First-principles data

r2SCAN meta-GGA predicts that the (110) surface of SnGe [F-43m] has a surface energy of 0.85 J/m2. r²SCAN+rVV10 gives the (2 1 0) surface of orthorhombic barium orthosilicate [#62] a surface energy of 0.98 J/m2. r2SCAN meta-GGA predicts that the (11-21) surface of LaPdPb [#189] has a surface energy of 0.85 J/m2. r2SCAN meta-GGA gives the (10-12) surface of CaAl2Si2-type BaMg2As2 [P-3m1] a surface energy of 0.68 J/m2. r2SCAN meta-GGA predicts that the (11-22) surface of epsilon-titanium monoxide has a surface energy of 1.82 J/m2. r2SCAN meta-GGA gives the (1 2 0) surface of Dy$_2$Au$_3$Ga$_5$ [#72] a surface energy of 1.03 J/m2. r2SCAN meta-GGA gives the (1 -1 0) surface of Ba$_8$GaRh$_7$F$_{40}$ [#2] a surface energy of 0.21 J/m2. r²SCAN+rVV10 gives the (1 1 1) surface of Cu$_{16}$Cd$_8$Sn$_7$ReTe$_{16}$S$_{16}$ [#42] a surface energy of 0.53 J/m2.